crystal  space group  functional  result
Al6P2Sb3As  Cm  r2SCAN  density 3.666 g/cm³; mean distance to the nearest neighbour 2.462 Å; lattice constant a 17.96 Å; lattice constant b 4.140 Å; lattice constant c 8.312 Å; β of the conventional cell 103.3 °
GaAlSbP  Cm  PBEsol  density 4.263 g/cm³; mean distance to the nearest neighbour 2.433 Å; lattice constant a 13.58 Å; lattice constant b 4.095 Å; lattice constant c 11.59 Å; β of the conventional cell 115.2 °
Ba3ZrSn2O9  P-3m1  PBEsol  density 6.899 g/cm³; mean distance to the nearest neighbour 2.235 Å; lattice constant a 5.855 Å; lattice constant c 7.172 Å; mean distance from Sn to its 6 nearest neighbours 2.066 Å; mean distance from Zr to its 6 nearest neighbours 2.078 Å
AlGaSb2  P-4m2  PBE  density 4.689 g/cm³; mean distance to the nearest neighbour 2.694 Å; mean distance from Ga to its 4 nearest neighbours 2.694 Å; mean distance from Al to its 4 nearest neighbours 2.695 Å